Calculated properties

formula, symmetry, case, functional, remark, result
bare hexagonal La2O3(0001), -, "O atom (in OH; bonded to H, and to 2 La of the surface; accepting an H bond from O) of reacted H2O2 (split into 2 × OH (on La)), coverage 0.83 per nm²", PBEsol ΔSCF on r2SCAN+rVV10 geometries, "its lab check passed, but had no case like this; other products may be lower; a little less sure, as it converged slowly", "O 1s binding energy (referenced to the vacuum level of the adsorbate-free surface, calibrated to one measured line) 535.26 eV"
Si dangling bond (backed by three Si) with added SH near the interface of SiO2 on Si0.75Ge0.25(001) strained to Si, -, 0.8 Å from interface 2 on the Si0.75Ge0.25 side, r²SCAN, "one site in one model; the site was built around H, so may be tight; a lower structure may be missing; its depth differs with its charge; not checked against measurements", "binding energy (positive if bound) relative to a free SH radical, charge 0 before and after 2.47 eV; binding energy of SH (positive for bound) referenced to the free SH radical, E_F at the valence-band maximum of Si0.75Ge0.25 2.47 eV; energy to remove the bound SH as a free radical, with E_F at mid-gap of Si0.75Ge0.25 2.47 eV; binding energy (bound if positive) w.r.t. the free SH radical, n-type limit with E_F at the CBM of Si0.75Ge0.25 2.34 eV"
H-terminated Si(111) (apart from the reaction site), -, "band of the Si-H stretch of SiH bonded to three Si (2 modes per cell) at the reacting site after the step SiHCl3(g) → SiHCl2* + Cl* (at two neighbouring top atoms (bare Si and bare Si)), 1.2 nm² surface cell", GGA-PBEsol, the product may have lower forms, mean bond distance of the stretching bonds 1.504 Å
amorphous In-Ga-Zn-O (In:Ga:Zn = 5:1:3), -, "O atom (bonded to 2 In and 1 Ga; 3.28 Å from the defect) at an O vacancy (charge +2; the missing O was bonded to 2 In and 2 Zn; nearest metals Zn at 2.4 Å, In at 2.6 Å, Zn at 2.6 Å, In at 2.7 Å and In at 3.3 Å)", r²SCAN, such values missed their lab check; a learned potential made the glass; includes a lasting rearrangement of the glass, C_Q (e²qQ/h) of ¹⁷O 3.92 MHz; quadrupolar asymmetry parameter η_Q 0.33
the reaction SiI2N(CH3)2* → N(CH3)2* + SiI2* on Si-terminated ZrSi2(021) (axes c < a < b), -, -, rev-vdW-DF2, not checked against measurements, energy of reaction with all species adsorbed separately -0.55 eV
"OH- and H-capped Si0.5Ge0.5(100) (each dimer's Si bearing OH, its Ge bearing H, on alternate sides of the row)", -, "etch step (*GeH)(*Si)2Si(OH) + H2O(g) → (*GeH)(*Si)Si(OH)2 + *SiH (H2O breaking the Si-Si back bond), before the step the site Si has bonds of 1.66 (to O), 2.35 and 2.37 (to Si) and 2.47 Å (to Ge), 1.22 nm² slab cell", ωB97M-V//r2SCAN+rVV10 with a CCSD(T) cluster correction, not checked against measurements; one random arrangement of the alloy, binding energy of the reactant on the surface before reaction (negative if bound) -0.60 eV; energy change from the separated reactants to the product -0.55 eV
dissociation of adsorbed SiI into adsorbed I and adsorbed Si on the Si-terminated Mo5Si3(110) surface, -, -, harmonic transition-state theory on rev-vdW-DF2, this method missed its lab check on barriers; an earlier saddle may be higher, lg(k_fwd/s⁻¹) at 200 °C 12.2; lg(k_fwd/s⁻¹) at 300 °C 12.3; lg(k_fwd/s⁻¹) at 400 °C 12.3; base-10 logarithm of the per-site reverse rate constant in s⁻¹ at 300 °C and unit coverages 8.7
wurtzite gallium nitride, -, "(As_N + Ga_i) complex, ground-state configuration in each charge state", r²SCAN, not checked against measurements, "min eig(P_ij), elastic dipole tensor, q = +3, E_F − E_VBM = 0 (positive for expansion) 33.9 eV; elastic dipole tensor, middle principal component, q = +3, E_F at VBM, positive if the defect expands the lattice 42.1 eV; largest principal value of the elastic dipole tensor in charge state +3 with the Fermi level at the VBM (positive for lattice expansion) 43.0 eV"
beta-silicon nitride, -, "Hg_Si center, charge 0, spin 1, about Cs symmetry, nucleus: N with 2 Si at 1.65 to 1.67 Å and 1 Hg at 2.04 Å, 3.45 Å from the atom with the most spin, mean of 2 alike", DD-PBE0 on HSE06 geometries, -, isotropic hyperfine parameter A_iso of ¹⁴N 2.05 MHz; ¹⁴N anisotropic hyperfine constant b (A∥ = a + 2b) 2.18 MHz; e²Qq/h (¹⁴N) -2.20 MHz; net spin within the atom's Voronoi cell 0.081 electrons
bare W(110), -, "surface W atom (bonded to 10 W, and to 2 Si of the adsorbate; 0.1 Å above the adsorbate-free surface's top heavy atom) beside intact adsorbed Si2H6, coverage 0.88 per nm²", RPBE ΔSCF on r2SCAN+rVV10 geometries, "its lab check passed, but had no case like this; partly dissociated, with a bond stretched by over 18%; at best metastable, as a reacted form is lower", BE(W 4f7/2) relative to the Fermi edge with single-line experimental calibration 31.14 eV; W 4f7/2 CLS relative to the substrate component -0.25 eV
Cu diffusion along the coincidence interface of Rh(111) with Al-terminated α-Al2O3(0001), -, "matched at 3:1 surface cells, rotated by 30°, Al2O3 strained by -2.2% and -2.2%", r²SCAN, this method missed its lab check; an idealized interface; the cell's two interfaces act on each other across the thin layer, "relative energy of substitutional Cu, referenced to the most stable Cu state there 0.00 eV; excess energy of the Cu_Rh–V_Rh defect complex over the most favorable Cu state there 0.96 eV; energy of the Cu interstitial/interstitialcy relative to the lowest-energy Cu configuration there 1.80 eV"
gaseous BCl(NMe2)2, -, name: chlorobis(dimethylamino)borane, binary-encounter-Bethe (BEB) theory on G0W0 levels//ωB97X-D3(BJ), not checked against measurements, total electron ionization cross section at 10 eV 0.280 Å²; total electron ionization cross section at 12 eV 0.983 Å²; total electron ionization cross section at 15 eV 3.04 Å²; total electron ionization cross section at 20 eV 7.96 Å²; total electron ionization cross section at 30 eV 15.2 Å²; total electron ionization cross section at 50 eV 21.1 Å²
Ta2AlC, No. 194, "F_i center, in equilibrium with HF and H2 at 1 bar each, compound phases excluded", RPBE on rescaled r2SCAN geometries, not checked against measurements, log10 of the fluorine solubility (atoms per host atom) at 100 °C -17.0; log10 of the fluorine solubility (atoms per host atom) at 400 °C -11.5; log10 of the fluorine solubility (atoms per host atom) at 800 °C -8.9
"GaAs(100)-(2×2), ending in As dimers with one H each", -, "reacted SiMe3(NMe2) (turned into C5H16NSi (with H from the slab, with no bond to the surface)), adsorbate coverage of 0.78 per nm²", r2SCAN on r2SCAN+rVV10 geometries, other products may be lower, E_vac(with adsorbate) − E_vac(without adsorbate) -1.72 eV
surface reaction BH3_ads → BH2_ads + H_ads on Mo(110) with 10.7 × 10¹⁴ cm⁻² of preadsorbed O, -, supercell area of 1.12 nm², rev-vdW-DF2, "this method missed its lab check on clean surfaces' barriers; the layer rearranges into a higher form than its reference, and a lower one may exist; the layer rearranges into a lower form than its reference; the layer has a lower arrangement that the search missed", reverse barrier referenced to the products adsorbed separately 0.32 eV
amorphous In-Ga oxide (In:Ga = 3:1), -, "O atom (bonded to 4 In; 3.34 Å from the defect) at an O vacancy (charge 0; the missing O was bonded to 4 In; nearest metals In at 1.5 Å, In at 2.2 Å, In at 2.2 Å, In at 2.5 Å and In at 3.7 Å)", r²SCAN, such values missed their lab check; a learned potential made the glass, C_Q (e²qQ/h) of ¹⁷O -2.56 MHz; quadrupolar asymmetry parameter η_Q 0.25
"Ti-doped InGaZnO4 (R3m, 25% of Zn sites substituted, 3.1×10²¹ cm⁻³)", -, "gallium and zinc occupying different crystal layers, neutral dopant superlattice, r2SCAN cell parameters of the undoped host, site symmetry m (C_s), SOC excluded", TASK on r2SCAN geometries, "the same calculation in HSE06 missed its lab check; another form is close in energy, and other methods may prefer it; dopant states pin the Fermi level, so the carrier count is an estimate", "rigid-band blue shift of the absorption edge of the undoped host at the same electron density 1.779 eV; Drude effective mass of the dopant-free host with as many conduction electrons, modelled with rigid bands 0.636 mₑ; unscreened plasma energy of the undoped host in the rigid-band approximation at the same electron concentration 2.40 eV"
anatase titanium dioxide, No. 141, "N_O center, overall spin moment 1 μB when the defect charge is 0, 0 μB when it is -1", HSE, one charge is never the lowest (negative U); the host also self-traps holes; such energies were too low in their lab check, vertical emission energy for radiative hole capture at charge state -1 0.58 eV; vertical photoionisation energy for hole release from charge state 0 2.88 eV
amorphous In-Ga oxide (In:Ga = 2:1), -, "O atom (neighbours Ga at 1.86 Å (which has 4 O), Ga at 1.89 Å (6 O), In at 2.17 Å (6 O)), defect-free, quenched sample 8, 1 eV broadening, energy scale calibrated to ZnO's measured peak", r2SCAN with half a core hole, such values missed their lab check; a learned potential made the glass, "E_onset (O K-edge, σ = 0.25 Mb) 532.64 eV; O K-edge XAS centroid (528–548 eV) 539.08 eV; position of the 1st of 2 absorption peaks at the O K edge 535.1 eV; position of the 2nd of 2 oxygen K-edge absorption peaks 539.0 eV"
a single Mg adatom at a B step (with a triangular microfacet) of Cu(111), -, -, r2SCAN+rVV10, -, step-foot site energy referenced to the terrace -0.595 eV
reaction Rh(acac)(cod)* → Rh(cyclo[CCH2CH2CHCHCH2CH2CH])(acac)* + H* on Rh(211) precovered with 5.6 CH3 per nm², -, "1.78 nm² cell, acac: acetylacetonate, cod: 1,5-cyclooctadiene", rev-vdW-DF2, -, "d(C–H) at the transition state for the bond being cleaved 1.45 Å; ν‡ (magnitude of the imaginary frequency, fixed slab) 727 1/cm; Bader charge on the adsorbate in the transition state (net) -0.27 e; zero-point energy correction to the forward activation energy -0.09 eV"
θ-Al2O3, C2/m, "Hf on Al's site next to Si on Al's site, charge -1, spin 1/2, on the Al site with 4 O at a mean 1.77 Å and the Al site with 6 O at a mean 1.93 Å, about Cs symmetry, nucleus: O with 3 Al at 1.78 to 1.82 Å, 3.31 Å from the atom with the most spin", r2SCAN on HSE06 geometries, -, electric quadrupole interaction constant eQV_zz/h of O-17 3.30 MHz; net spin within the atom's Voronoi cell 0.085 electrons
Ga3AlP4, P-43m, "W on Al's site, an ordered alloy", r²SCAN, -, QTAIM charge of the W atom with the defect in the +1 charge state 1.16 e; QTAIM charge of the W atom with the defect in the 0 charge state 1.03 e; QTAIM charge of the W atom with the defect in the -1 charge state 0.89 e
non-crystalline Ga-Zn oxide of metal composition Ga:Zn = 1:1, -, "Zn atom (with a share of the trapped electrons; neighbours O at 2.03, 2.08 and 2.09 Å; nearest metal Ga at 2.50 Å; 1.66 Å from the defect) at an O vacancy holding one H (charge -1; as H on metal; the missing O was bonded to 2 Ga and 1 Zn; nearest metals Zn at 1.7 Å, Ga at 1.7 Å, Ga at 2.1 Å, Zn at 3.4 Å and Ga at 3.5 Å)", r²SCAN, a learned potential made the glass; metals trap two of the electrons, change in s-orbital occupation in the atomic sphere relative to the same atom in the defect-free structure 0.05